First-principles data

| compound | space group | system | functional | computed band gap [eV] |
|---|---|---|---|---|
| Ag2 Al1 Cu1 Sc4(11-20) | R-3m, #166 | 11.8 Å thick film | HSE06 hybrid DFT | 0.00 |